First-principles data

InGaZnO4 (amorphous, low density, 5.53 g/cm³), O atom (bonded to 5 Zn; 3.41 Å from the defect) at interstitial H (charge +1; as a hydroxyl; nearest metals Zn at 2.5 Å, In at 2.6 Å, Zn at 2.6 Å, Ga at 2.7 Å and Zn at 2.9 Å); LAK on r2SCAN geometries (remark: such values missed their lab check; a learned potential made the glass; the structure isn't a minimum in HSE06; includes a lasting rearrangement of the glass); quadrupole coupling C_Q of ¹⁷O 2.12 MHz